Relaxed structures from a DFT study of interstitial O at the coincidence interface of Al3Sc(111) with O-terminated α-quartz SiO2(0001)

They can include metastable forms and reference structures, such as a clean host or a free molecule. Learned potentials proposed many of the starting structures, and made any amorphous part.

A periodic cell (Al60O49Sc20Si20), relaxed in r2SCAN with the first 24 atoms held:
149
Lattice="8.6688 5.0049 0 -8.6688 5.0049 0 -0.9895 0.6145 26.0755" pbc="T T T"
Si -1.861 3.516 21.544
Si -6.321 6.066 21.567
Si 2.376 6.011 21.687
Si -1.43 8.113 21.749
O 2.099 2.583 21.96
O -2.145 4.993 22.058
O 1.904 7.372 22.425
O -1.345 9.436 22.685
O -1.459 2.54 22.798
O 2.559 5.065 23.048
O -6.461 5.19 22.994
O -0.917 7.055 22.97
Al 2.22 3.282 23.623
Al -2.137 5.674 23.707
Al 2.312 8.431 23.849
Sc 6.624 5.895 24.072
Al -0.446 3.307 24.202
Sc 0.767 5.935 24.161
Al -0.732 8.459 24.285
Al -3.807 3.241 24.42
Al 3.835 5.717 24.376
Sc -4.898 5.806 24.434
Al -7.719 5.936 24.428
Al -3.647 8.241 24.405
Sc -1.08 3.614 0.385
Al 3.317 6.044 0.42
Sc 1.812 8.501 0.441
Al 0.34 1.081 0.505
Al 1.834 3.609 0.493
Al 0.359 6.057 0.492
Al -1.116 8.587 0.473
Sc 4.671 3.519 0.647
Al -3.968 3.558 0.633
Al -5.418 6.029 0.578
Al 6.176 6.039 0.569
Al -2.541 6.085 0.617
Al -1.079 1.907 2.849
Sc 1.805 1.901 2.873
Al -5.437 4.381 2.892
Al -2.518 4.375 2.891
Al 0.346 4.397 2.852
Al 3.222 4.404 2.889
Al 6.14 4.401 2.922
Al -3.975 6.88 2.931
Sc -1.08 6.917 2.872
Al 1.8 6.891 2.861
Sc 4.682 6.875 2.899
Al 0.361 9.411 2.859
Al -2.528 2.738 5.234
Al 0.347 2.745 5.227
Al 3.239 2.735 5.25
Al -6.874 5.235 5.228
Al -1.091 5.243 5.238
Sc 1.792 5.241 5.242
Sc 7.581 5.248 5.228
Al 0.358 7.743 5.221
Sc -3.98 5.223 5.257
Al 4.685 5.236 5.266
Al -2.536 7.734 5.258
Al 3.248 7.724 5.253
Al 0.323 1.058 7.59
Al -3.989 3.568 7.616
Sc -1.103 3.578 7.585
Al 1.774 3.603 7.615
Sc 4.651 3.568 7.632
Al -5.438 6.057 7.571
Al -2.562 6.053 7.625
Al 0.331 6.07 7.619
Al 3.232 6.069 7.624
Al 6.111 6.078 7.588
Al -1.1 8.561 7.562
Sc 1.794 8.553 7.585
Sc 1.798 1.939 9.879
Al -5.47 4.373 9.924
Al 6.215 4.495 9.853
Al -4.005 6.811 9.947
Al 0.336 9.456 9.888
Al -1.098 1.917 9.97
Sc -1.126 6.927 9.993
Sc 4.657 6.937 9.954
Al -2.474 4.352 10.106
Al 0.344 4.44 10.059
Al 3.192 4.437 10.154
Al 1.754 6.827 10.163
O -1.124 7.463 12.037
Al -7.031 5.346 12.06
Al -2.823 7.777 12.143
Al 5.085 5.201 12.156
Sc -4.171 4.917 12.41
Al 2.574 7.935 12.444
Al 2.256 2.953 12.472
Al 0.238 6.654 12.672
Sc -0.884 1.901 12.833
O 0.672 3.237 13.34
O -8.467 5.254 13.353
O -3.398 6.575 13.379
O -4.648 3.105 13.559
O 5.855 6.24 13.565
O -0.401 5.544 13.838
O 1.178 7.851 13.795
O 3.195 3.096 13.97
Si 0.201 4.258 14.524
Si 4.702 6.958 14.492
Si 0.436 9.133 14.522
Si -4.353 7.153 14.572
O 3.622 5.846 14.97
O -0.958 8.594 15.115
O -0.947 3.264 15.165
O -4.97 5.78 15.193
O 1.292 4.683 15.626
O -7.401 4.871 15.696
O -3.44 7.879 15.674
O -3.349 2.638 15.811
Si 2.614 5.424 16.18
Si -2.038 8.344 16.292
Si -1.972 3.187 16.436
Si -6.043 5.464 16.357
O 2.227 6.81 16.937
O -2.16 4.666 17.024
O 6.356 4.742 17.036
O 3.262 4.372 17.225
O -6.266 6.818 17.216
O -5.443 4.294 17.277
O -1.502 7.219 17.32
O -1.425 2.156 17.553
Si 2.808 7.909 17.973
Si 2.823 3.097 18.131
Si -1.677 5.801 18.076
Si 7.019 5.674 18.172
O 4.146 7.326 18.645
O -0.238 10.012 18.565
O -0.245 5.378 18.671
O 1.533 3.484 19.009
O -4.598 7.76 19.098
O 1.688 8.229 19.085
O -2.788 5.889 19.239
O 6.04 5.737 19.465
Si 0.59 9.227 19.71
Si 0.459 4.411 19.764
Si 4.862 6.738 19.96
Si -3.768 6.815 20.129
O -0.646 3.477 20.46
O -0.393 8.25 20.535
O -7.389 5.383 20.58
O -3.185 2.915 20.831
O 1.167 5.391 20.841
O 3.746 5.975 20.849
O -4.822 5.891 20.947
O -2.874 7.738 21.13

A periodic cell (Al60O49Sc20Si20), relaxed in r2SCAN with the first 24 atoms held:
149
Lattice="8.6688 5.0049 0 -8.6688 5.0049 0 -0.9895 0.6145 26.0755" pbc="T T T"
Si -1.861 3.516 21.544
Si -6.321 6.066 21.567
Si 2.376 6.011 21.687
Si -1.43 8.113 21.749
O 2.099 2.583 21.96
O -2.145 4.993 22.058
O 1.904 7.372 22.425
O -1.345 9.436 22.685
O -1.459 2.54 22.798
O 2.559 5.065 23.048
O -6.461 5.19 22.994
O -0.917 7.055 22.97
Al 2.22 3.282 23.623
Al -2.137 5.674 23.707
Al 2.312 8.431 23.849
Sc 6.624 5.895 24.072
Al -0.446 3.307 24.202
Sc 0.767 5.935 24.161
Al -0.732 8.459 24.285
Al -3.807 3.241 24.42
Al 3.835 5.717 24.376
Sc -4.898 5.806 24.434
Al -7.719 5.936 24.428
Al -3.647 8.241 24.405
Sc -1.112 3.585 0.395
Al 3.285 6.018 0.424
Sc 1.778 8.475 0.442
Al 0.306 1.052 0.506
Al 1.795 3.584 0.504
Al 0.322 6.033 0.492
Al -1.15 8.561 0.478
Al -4.005 3.525 0.627
Sc 4.63 3.488 0.638
Al -5.447 5.994 0.588
Al 6.14 6.014 0.574
Al -2.576 6.059 0.625
Al -1.141 1.857 2.861
Sc 1.742 1.852 2.878
Al -5.5 4.333 2.895
Al -2.579 4.326 2.897
Al 0.286 4.349 2.855
Al 3.163 4.356 2.892
Al 6.077 4.351 2.924
Al -4.036 6.832 2.93
Al 1.738 6.846 2.869
Sc 4.62 6.831 2.905
Sc -1.14 6.867 2.88
Al 0.298 9.363 2.868
Al 0.252 2.674 5.233
Al -6.963 5.164 5.239
Al -1.181 5.167 5.24
Sc 7.489 5.179 5.243
Al 0.274 7.676 5.234
Al -2.626 2.664 5.255
Al 3.145 2.663 5.252
Sc -4.07 5.153 5.257
Sc 1.704 5.171 5.25
Al 4.596 5.17 5.264
Al -2.624 7.665 5.251
Al 3.154 7.66 5.263
Al 0.2 0.962 7.622
Al -4.1 3.473 7.646
Sc -1.213 3.484 7.594
Al 1.667 3.502 7.622
Sc 4.55 3.463 7.592
Al -5.542 5.96 7.59
Al -2.684 5.959 7.613
Al 0.242 5.978 7.622
Al 3.125 5.982 7.644
Al 5.999 5.981 7.63
Al -1.219 8.492 7.572
Sc 1.674 8.48 7.609
Sc 1.668 1.817 9.902
Al 6.008 4.327 9.924
Sc -1.242 6.811 9.9
Al -1.256 1.799 10.032
Al -5.579 4.25 9.997
Al 3.051 4.282 10.003
Al -4.094 6.784 9.99
Al 0.176 9.333 9.986
Al -2.626 4.257 10.074
Al 0.194 4.313 10.066
Al 1.585 6.795 10.086
Sc 4.493 6.79 10.085
Al -6.968 5.266 12.107
O 3.866 6.226 12.188
Al -2.474 7.752 12.172
Al 2.307 2.908 12.412
Al 5.284 5.203 12.412
Sc -4.151 4.962 12.453
Al 0 6.768 12.48
Al 2.804 7.662 12.475
Sc -0.674 1.913 12.859
O 0.79 3.308 13.341
O -8.37 5.189 13.386
O -3.285 6.605 13.364
O -4.541 3.269 13.668
O -0.383 5.596 13.726
O 6.083 6.381 13.652
O 1.264 7.778 13.655
O 3.361 3.207 13.81
Si 0.295 4.382 14.474
Si 4.864 7.086 14.521
Si -4.241 7.26 14.513
Si 0.591 9.037 14.51
O 3.834 5.93 15.028
O -0.776 3.381 15.224
O -4.902 5.932 15.188
O -0.775 8.495 15.163
O 1.424 4.872 15.5
O -3.339 8.007 15.611
O -7.226 4.79 15.659
O -3.214 2.763 15.851
Si 2.733 5.54 16.156
Si -5.954 5.533 16.343
Si -1.944 8.425 16.281
Si -1.836 3.305 16.461
O 6.481 4.884 16.918
O 2.317 6.936 16.879
O -2.07 4.792 17.009
O 3.274 4.445 17.227
O -6.278 6.891 17.172
O -5.34 4.419 17.329
O -1.524 7.352 17.414
O -1.334 2.272 17.604
Si 2.859 8.014 17.96
Si 2.816 3.156 18.11
Si 7.064 5.764 18.142
Si -1.657 5.9 18.109
O -0.228 10.059 18.573
O -0.232 5.471 18.717
O 4.161 7.393 18.657
O 1.52 3.538 18.982
O 1.693 8.283 19.04
O -4.62 7.787 19.091
O -2.797 5.918 19.245
O 6.029 5.763 19.397
Si 0.586 9.246 19.703
Si 0.448 4.443 19.766
Si 4.86 6.747 19.947
Si -3.784 6.845 20.123
O -0.659 3.493 20.443
O -0.391 8.258 20.529
O -7.396 5.387 20.592
O 3.732 5.974 20.821
O -3.184 2.893 20.856
O 1.153 5.384 20.875
O -4.825 5.904 20.94
O -2.881 7.758 21.13

A periodic cell (Al60O49Sc20Si20), relaxed in r2SCAN with the first 24 atoms held:
149
Lattice="8.6688 5.0049 0 -8.6688 5.0049 0 -0.9895 0.6145 26.0755" pbc="T T T"
Si -1.861 3.516 21.544
Si -6.321 6.066 21.567
Si 2.376 6.011 21.687
Si -1.43 8.113 21.749
O 2.099 2.583 21.96
O -2.145 4.993 22.058
O 1.904 7.372 22.425
O -1.345 9.436 22.685
O -1.459 2.54 22.798
O 2.559 5.065 23.048
O -6.461 5.19 22.994
O -0.917 7.055 22.97
Al 2.22 3.282 23.623
Al -2.137 5.674 23.707
Al 2.312 8.431 23.849
Sc 6.624 5.895 24.072
Al -0.446 3.307 24.202
Sc 0.767 5.935 24.161
Al -0.732 8.459 24.285
Al -3.807 3.241 24.42
Al 3.835 5.717 24.376
Sc -4.898 5.806 24.434
Al -7.719 5.936 24.428
Al -3.647 8.241 24.405
Sc -1.066 3.609 0.388
Al 3.331 6.04 0.424
Sc 1.829 8.497 0.438
Al 0.355 1.078 0.506
Al 1.852 3.604 0.492
Al 0.377 6.053 0.494
Al -1.1 8.583 0.475
Al -3.95 3.558 0.638
Al -5.403 6.027 0.576
Al 6.192 6.035 0.57
Al -2.522 6.082 0.613
Sc 4.69 3.516 0.65
Al -1.047 1.9 2.854
Sc 1.837 1.895 2.873
Al -5.406 4.375 2.893
Al -2.486 4.368 2.894
Al 0.378 4.39 2.857
Al 3.254 4.399 2.893
Al 6.17 4.394 2.926
Al -3.943 6.876 2.932
Sc -1.05 6.909 2.872
Al 1.833 6.884 2.859
Sc 4.716 6.868 2.905
Al 0.392 9.404 2.858
Al -2.479 2.728 5.244
Al 0.397 2.736 5.233
Al 3.287 2.733 5.247
Al -6.829 5.232 5.224
Al -1.044 5.23 5.242
Sc 1.844 5.244 5.248
Sc 7.625 5.237 5.237
Al 0.405 7.737 5.212
Sc -3.933 5.21 5.255
Al 4.732 5.232 5.284
Al -2.495 7.723 5.262
Al 3.299 7.716 5.257
Al 0.371 1.037 7.587
Al -3.925 3.527 7.623
Sc -1.035 3.564 7.61
Al 1.837 3.601 7.59
Al -5.383 6.047 7.553
Al -2.524 6.028 7.625
Al 0.394 6.063 7.6
Al 6.172 6.06 7.624
Al -1.043 8.549 7.557
Sc 1.848 8.54 7.565
Sc 4.707 3.555 7.656
Al 3.291 6.064 7.672
Sc 1.854 1.963 9.842
Al -5.379 4.409 9.85
Al 6.318 4.44 9.889
Sc -1.051 6.879 9.916
Al 0.41 9.366 9.883
Al -1.007 1.862 9.993
Al 0.442 4.457 10.034
Al -3.941 6.805 9.969
Sc 4.751 6.925 10.049
Al -2.344 4.301 10.148
Al 3.289 4.452 10.202
Al 1.815 6.907 10.259
Al -7.312 5.582 11.998
Al -2.564 7.609 12.127
Al 5.223 4.983 12.226
Al 2.171 3.089 12.397
Sc -4.049 4.828 12.416
Al -0.097 6.795 12.592
Al 2.49 7.967 12.61
O -6.019 4.734 12.815
Sc -1.019 2.099 12.881
O 0.601 3.459 13.263
O -8.599 5.401 13.347
O -3.376 6.5 13.365
O -4.614 2.89 13.506
O 5.874 6.087 13.618
O 0.998 7.94 13.703
O 3.111 2.954 13.887
O -0.508 5.716 13.918
Si 0.116 4.392 14.505
Si 4.701 6.807 14.507
Si -4.352 7.141 14.515
Si 0.381 9.262 14.488
O 3.58 5.741 14.979
O -1.028 3.317 15.073
O -0.964 8.733 15.173
O -4.857 5.815 15.305
O -3.459 8.017 15.522
O 1.211 4.701 15.64
O -7.355 4.945 15.608
O -3.364 2.54 15.808
Si 2.563 5.387 16.199
Si -2.09 8.369 16.268
Si -1.991 3.138 16.401
Si -6.02 5.473 16.359
O 2.219 6.785 16.947
O -2.189 4.586 17.049
O 6.275 4.691 17.129
O 3.214 4.328 17.224
O -1.593 7.154 17.211
O -5.476 4.262 17.258
O -6.299 6.782 17.268
O -1.375 2.091 17.466
Si -1.718 5.776 18.046
Si 2.805 7.887 17.978
Si 2.786 3.073 18.157
Si 7.026 5.654 18.177
O -0.231 9.976 18.549
O 4.154 7.316 18.64
O -0.277 5.404 18.663
O 1.495 3.489 19.013
O -4.63 7.768 19.127
O 1.7 8.208 19.105
O -2.82 5.895 19.214
O 6.085 5.79 19.492
Si 0.599 9.217 19.712
Si 0.434 4.436 19.757
Si 4.867 6.751 19.969
Si -3.778 6.815 20.132
O -0.665 3.488 20.445
O -0.389 8.249 20.538
O -7.386 5.385 20.571
O -3.204 2.934 20.849
O 1.161 5.402 20.835
O 3.747 5.974 20.846
O -4.819 5.884 20.958
O -2.87 7.735 21.122

A periodic cell (Al60O49Sc20Si20), relaxed in r2SCAN with the first 24 atoms held:
149
Lattice="8.6688 5.0049 0 -8.6688 5.0049 0 -0.9895 0.6145 26.0755" pbc="T T T"
Si -1.861 3.516 21.544
Si -6.321 6.066 21.567
Si 2.376 6.011 21.687
Si -1.43 8.113 21.749
O 2.099 2.583 21.96
O -2.145 4.993 22.058
O 1.904 7.372 22.425
O -1.345 9.436 22.685
O -1.459 2.54 22.798
O 2.559 5.065 23.048
O -6.461 5.19 22.994
O -0.917 7.055 22.97
Al 2.22 3.282 23.623
Al -2.137 5.674 23.707
Al 2.312 8.431 23.849
Sc 6.624 5.895 24.072
Al -0.446 3.307 24.202
Sc 0.767 5.935 24.161
Al -0.732 8.459 24.285
Al -3.807 3.241 24.42
Al 3.835 5.717 24.376
Sc -4.898 5.806 24.434
Al -7.719 5.936 24.428
Al -3.647 8.241 24.405
Sc -1.068 3.601 0.394
Al 3.328 6.033 0.427
Sc 1.825 8.489 0.441
Al 0.352 1.07 0.511
Al 1.847 3.596 0.498
Al 0.372 6.045 0.498
Al -1.104 8.576 0.478
Al -3.953 3.551 0.639
Al -5.407 6.018 0.582
Al 6.188 6.028 0.573
Al -2.526 6.075 0.616
Sc 4.684 3.509 0.653
Al -1.055 1.886 2.865
Sc 1.828 1.881 2.884
Al -5.414 4.362 2.899
Al -2.491 4.354 2.9
Al 0.37 4.376 2.867
Al 3.246 4.386 2.9
Al 6.163 4.382 2.932
Al -3.952 6.862 2.937
Sc -1.059 6.895 2.877
Al 1.825 6.87 2.868
Sc 4.707 6.857 2.908
Al 0.382 9.392 2.866
Al -6.838 5.214 5.238
Al -1.054 5.205 5.247
Al 0.392 7.715 5.221
Al -2.487 2.712 5.254
Al 0.385 2.718 5.253
Al 3.273 2.712 5.262
Sc -3.942 5.193 5.264
Sc 1.83 5.218 5.264
Al 4.722 5.215 5.285
Sc 7.613 5.223 5.25
Al -2.507 7.706 5.261
Al 3.288 7.697 5.262
Al 0.375 1.042 7.613
Al -3.934 3.518 7.638
Sc -1.059 3.545 7.64
Sc 4.701 3.544 7.65
Al 1.823 3.554 7.643
Al -5.402 6.033 7.572
Al -2.524 6.012 7.628
Al 0.384 6.025 7.619
Al 6.163 6.044 7.633
Al -1.064 8.525 7.551
Sc 1.832 8.513 7.572
Al 3.283 6.037 7.657
Al 0.343 9.359 9.81
Al -5.404 4.317 9.858
Al 6.282 4.424 9.931
Al -3.887 6.793 9.914
Sc -1.048 6.865 9.919
Sc 1.92 1.873 9.962
Sc 4.737 6.89 10.012
Al -0.998 1.874 10.078
Al 0.415 4.384 10.08
Al 1.8 6.788 10.136
Al -2.434 4.318 10.241
Al 3.259 4.425 10.244
Al -7.445 5.198 12.018
Al -2.592 7.64 12.138
Al 5.093 5.01 12.239
O -6.267 6.52 12.214
Sc -4.575 5.15 12.393
Al 2.371 7.945 12.442
Al 2.362 3.253 12.6
Al -0.142 6.726 12.586
Sc -1.072 2.048 12.944
O 0.687 3.338 13.322
O -8.672 5.325 13.399
O -3.457 6.61 13.396
O -4.848 3.148 13.531
O 5.677 6.271 13.539
O 0.941 7.873 13.746
O -0.539 5.597 13.856
O 3.276 3.311 14.114
Si 0.129 4.324 14.497
Si 4.536 7.026 14.456
Si 0.262 9.153 14.528
Si -4.383 7.194 14.606
O -5.183 5.818 15.023
O 3.476 5.925 14.983
O -1.025 3.256 15.058
O -1.121 8.615 15.134
O -3.436 2.707 15.74
O 1.164 4.729 15.656
O -7.534 4.858 15.69
O -3.483 7.672 15.845
Si 2.516 5.43 16.2
Si -6.142 5.456 16.28
Si -2.034 3.186 16.364
Si -2.1 8.282 16.375
O -2.138 4.657 16.989
O 2.155 6.784 17.018
O -5.485 4.27 17.142
O 6.257 4.671 17.116
O 3.197 4.344 17.188
O -6.3 6.787 17.188
O -1.488 2.11 17.437
O -1.434 7.199 17.367
Si 2.783 7.94 17.956
Si 2.811 3.06 18.107
Si -1.653 5.762 18.079
Si 6.97 5.672 18.159
O 4.139 7.401 18.634
O -0.275 10.045 18.564
O -0.23 5.319 18.669
O 1.548 3.433 19.031
O -4.583 7.724 19.043
O 1.696 8.319 19.075
O -2.782 5.85 19.227
O 6.022 5.798 19.464
Si 0.566 9.27 19.71
Si 0.476 4.371 19.776
Si 4.838 6.79 19.951
Si -3.761 6.796 20.104
O -0.647 3.45 20.462
O -0.392 8.265 20.532
O -7.422 5.42 20.59
O -3.205 2.947 20.843
O 1.171 5.371 20.844
O 3.727 6.001 20.822
O -4.831 5.888 20.923
O -2.865 7.725 21.101

A periodic cell (Al60O49Sc20Si20), relaxed in r2SCAN with the first 24 atoms held:
149
Lattice="8.6688 5.0049 0 -8.6688 5.0049 0 -0.9895 0.6145 26.0755" pbc="T T T"
Si -1.861 3.516 21.544
Si -6.321 6.066 21.567
Si 2.376 6.011 21.687
Si -1.43 8.113 21.749
O 2.099 2.583 21.96
O -2.145 4.993 22.058
O 1.904 7.372 22.425
O -1.345 9.436 22.685
O -1.459 2.54 22.798
O 2.559 5.065 23.048
O -6.461 5.19 22.994
O -0.917 7.055 22.97
Al 2.22 3.282 23.623
Al -2.137 5.674 23.707
Al 2.312 8.431 23.849
Sc 6.624 5.895 24.072
Al -0.446 3.307 24.202
Sc 0.767 5.935 24.161
Al -0.732 8.459 24.285
Al -3.807 3.241 24.42
Al 3.835 5.717 24.376
Sc -4.898 5.806 24.434
Al -7.719 5.936 24.428
Al -3.647 8.241 24.405
Sc -1.078 3.589 0.396
Al 3.319 6.021 0.424
Sc 1.814 8.48 0.439
Al 0.341 1.059 0.506
Al 1.835 3.586 0.496
Al 0.362 6.035 0.495
Al -1.115 8.565 0.475
Al -3.967 3.536 0.633
Sc 4.672 3.496 0.642
Al -5.415 6.002 0.581
Al 6.177 6.018 0.57
Al -2.536 6.063 0.615
Al -1.072 1.865 2.86
Sc 1.809 1.86 2.873
Al -5.435 4.34 2.893
Al -2.51 4.335 2.896
Al 0.354 4.356 2.862
Al 3.228 4.366 2.89
Al 6.147 4.362 2.919
Al -3.97 6.84 2.923
Al 1.806 6.85 2.865
Sc 4.689 6.839 2.906
Sc -1.075 6.873 2.874
Al 0.367 9.37 2.863
Al 0.356 2.688 5.242
Al 3.237 2.674 5.235
Al -6.865 5.175 5.234
Al -1.081 5.175 5.25
Sc 7.588 5.19 5.237
Al -2.524 7.672 5.237
Al 0.377 7.682 5.221
Al -2.518 2.681 5.255
Sc -3.975 5.165 5.251
Sc 1.813 5.186 5.259
Al 4.697 5.19 5.261
Al 3.258 7.672 5.268
Al -1.083 8.47 7.533
Al 0.36 0.979 7.589
Al -3.983 3.492 7.631
Sc -1.091 3.488 7.641
Al 1.791 3.532 7.62
Sc 4.65 3.476 7.56
Al -5.42 5.984 7.571
Al -2.561 5.968 7.607
Al 0.358 5.985 7.604
Al 6.122 5.99 7.624
Sc 1.801 8.479 7.613
Al 3.264 5.996 7.674
Al 6.188 4.236 9.743
Sc 1.853 1.894 9.877
Al -5.452 4.323 9.933
Al -3.947 6.819 9.938
Sc -1.054 6.81 9.894
Al -1.004 1.758 9.997
Al -2.53 4.394 10.031
Sc 4.752 6.889 10.043
Al 0.339 9.336 9.958
Al 0.362 4.332 10.101
Al 3.347 4.379 10.212
Al 1.805 6.758 10.198
O -2.05 1.589 11.527
Al -7.058 5.392 12.084
Al -2.441 7.691 12.126
Al 5.608 5.169 12.26
Al 2.257 2.988 12.446
Sc -4.191 4.944 12.403
Al 2.501 7.978 12.442
Al -0.012 6.752 12.541
Sc -0.887 2.005 13.106
O -3.331 6.595 13.327
O 0.733 3.353 13.389
O -8.472 5.32 13.419
O -4.636 3.017 13.461
O 1.112 7.871 13.722
O -0.436 5.644 13.837
O 5.888 6.157 13.836
O 3.298 3.181 13.867
Si 0.183 4.374 14.528
Si 4.652 6.95 14.533
Si -4.294 7.205 14.496
Si 0.452 9.146 14.532
O 3.524 5.895 15.005
O -1.003 3.313 15.08
O -4.956 5.839 15.121
O -0.915 8.611 15.174
O -3.414 7.895 15.648
O -7.335 4.85 15.687
O 1.202 4.759 15.707
O -3.435 2.751 15.811
Si 2.549 5.486 16.235
Si -5.993 5.505 16.318
Si -2.036 8.369 16.308
Si -2.015 3.234 16.394
O -2.124 4.716 16.984
O 6.326 4.767 17.037
O 2.194 6.886 16.975
O -6.245 6.865 17.162
O -5.392 4.361 17.274
O 3.225 4.428 17.254
O -1.513 7.259 17.359
O -1.447 2.181 17.479
Si 2.817 7.99 17.981
Si 2.818 3.117 18.125
Si 7.003 5.715 18.149
Si -1.67 5.823 18.08
O -0.254 10.062 18.557
O -0.243 5.39 18.679
O 4.143 7.383 18.652
O 1.52 3.468 19.008
O -4.599 7.765 19.083
O 1.699 8.319 19.086
O -2.799 5.877 19.229
O 6.035 5.789 19.447
Si 0.567 9.276 19.71
Si 0.456 4.408 19.765
Si 4.849 6.769 19.959
Si -3.772 6.814 20.117
O -0.659 3.474 20.447
O -0.403 8.273 20.523
O -7.426 5.423 20.596
O 1.166 5.382 20.845
O 3.735 5.982 20.831
O -3.2 2.928 20.852
O -4.833 5.887 20.926
O -2.871 7.731 21.12

A periodic cell (Al60O49Sc20Si20), relaxed in r2SCAN with the first 24 atoms held:
149
Lattice="8.6688 5.0049 0 -8.6688 5.0049 0 -0.9895 0.6145 26.0755" pbc="T T T"
Si -1.861 3.516 21.544
Si -6.321 6.066 21.567
Si 2.376 6.011 21.687
Si -1.43 8.113 21.749
O 2.099 2.583 21.96
O -2.145 4.993 22.058
O 1.904 7.372 22.425
O -1.345 9.436 22.685
O -1.459 2.54 22.798
O 2.559 5.065 23.048
O -6.461 5.19 22.994
O -0.917 7.055 22.97
Al 2.22 3.282 23.623
Al -2.137 5.674 23.707
Al 2.312 8.431 23.849
Sc 6.624 5.895 24.072
Al -0.446 3.307 24.202
Sc 0.767 5.935 24.161
Al -0.732 8.459 24.285
Al -3.807 3.241 24.42
Al 3.835 5.717 24.376
Sc -4.898 5.806 24.434
Al -7.719 5.936 24.428
Al -3.647 8.241 24.405
Sc -1.082 3.623 0.39
Al 3.317 6.057 0.422
Sc 1.811 8.513 0.445
Al 0.34 1.092 0.506
Al 1.833 3.62 0.497
Al 0.357 6.068 0.494
Al -1.117 8.597 0.476
Al -3.968 3.571 0.639
Al -5.42 6.043 0.578
Al 6.175 6.048 0.574
Al -2.544 6.096 0.621
Sc 4.671 3.531 0.652
Al -1.08 1.926 2.858
Sc 1.804 1.922 2.878
Al -5.438 4.404 2.899
Al -2.52 4.396 2.899
Al 0.344 4.418 2.858
Al 3.223 4.425 2.897
Al 6.137 4.42 2.933
Al -3.977 6.901 2.938
Sc -1.083 6.937 2.876
Al 1.798 6.914 2.868
Sc 4.68 6.895 2.908
Al 0.359 9.431 2.868
Al -2.53 2.764 5.248
Al 0.349 2.77 5.242
Al -6.877 5.264 5.235
Al -1.095 5.271 5.242
Sc 1.791 5.277 5.244
Sc 7.575 5.274 5.243
Al 0.354 7.775 5.23
Al 3.237 2.766 5.261
Sc -3.984 5.25 5.265
Al 4.683 5.262 5.282
Al -2.543 7.762 5.267
Al 3.24 7.758 5.264
Al 0.308 1.088 7.602
Al -3.992 3.596 7.625
Sc -1.103 3.621 7.602
Al 1.777 3.625 7.596
Al -5.439 6.095 7.584
Al -2.584 6.089 7.626
Al 0.339 6.102 7.606
Al 6.114 6.102 7.63
Al -1.111 8.609 7.577
Sc 1.778 8.595 7.605
Sc 4.655 3.6 7.662
Al 3.232 6.1 7.664
Sc 1.78 1.972 9.867
Al -5.463 4.443 9.917
Sc -1.107 6.934 9.903
Al -1.082 1.946 9.955
Al 6.188 4.508 9.996
Al -4.013 6.886 10.001
Sc 4.7 7.002 9.986
Al 0.314 9.457 9.982
Al -2.449 4.388 10.143
Al 0.364 4.457 10.055
Al 1.755 6.908 10.119
Al 3.167 4.5 10.264
Al -7.013 5.511 12.104
O 3.294 4.612 12.155
Al -2.508 7.595 12.189
Sc -4.17 4.881 12.423
Al 5.068 4.866 12.385
Al 2.43 8.044 12.396
Al -0.056 6.758 12.529
Al 2.358 3.131 12.615
Sc -0.892 2.007 12.806
O 0.688 3.382 13.298
O -8.483 5.374 13.391
O -3.33 6.469 13.404
O -4.754 3.028 13.467
O 5.751 6.196 13.498
O 1.053 7.904 13.656
O -0.447 5.66 13.836
O 3.169 2.872 14.16
Si 4.627 6.937 14.441
Si 0.158 4.36 14.49
Si 0.437 9.19 14.493
Si -4.262 7.018 14.63
O 3.581 5.823 14.976
O -0.994 3.313 15.072
O -0.92 8.666 15.17
O -4.787 5.616 15.277
O 1.226 4.726 15.633
O -7.286 4.826 15.634
O -3.384 2.667 15.718
O -3.36 7.802 15.697
Si 2.571 5.423 16.189
Si -1.989 8.317 16.329
Si -2 3.185 16.365
Si -5.966 5.414 16.363
O 2.209 6.817 16.942
O -2.162 4.642 17.016
O 6.325 4.679 17.104
O 3.222 4.367 17.225
O -6.218 6.8 17.163
O -1.417 7.182 17.326
O -1.448 2.115 17.447
O -5.452 4.284 17.374
Si 2.793 7.88 18.011
Si 2.832 3.065 18.112
Si -1.648 5.765 18.071
Si 7.026 5.67 18.162
O -0.215 10.025 18.547
O -0.221 5.311 18.653
O 4.135 7.271 18.651
O 1.545 3.41 19.019
O -4.574 7.741 19.067
O 1.675 8.189 19.125
O -2.757 5.881 19.237
O 6.085 5.773 19.482
Si 0.589 9.229 19.708
Si 0.483 4.365 19.762
Si 4.873 6.734 19.974
Si -3.755 6.804 20.117
O -0.638 3.458 20.47
O -0.411 8.264 20.524
O -7.388 5.38 20.58
O -3.191 2.934 20.828
O 1.192 5.371 20.819
O -4.824 5.893 20.935
O 3.767 5.972 20.878
O -2.874 7.731 21.129
